formula & space group & system & theory & surface energy [J/m2] \\
\hline
tetragonal BaAu$_{2}$BiSb (100) surface & P4/nmm & 9.9-Å-thick slab & PBEsol & 0.6 \\
tetragonal Fr$_{5}$HF$_{4}$ (001) surface & I4/m & 6.1-Å-thick slab & r2SCAN & 0.1 \\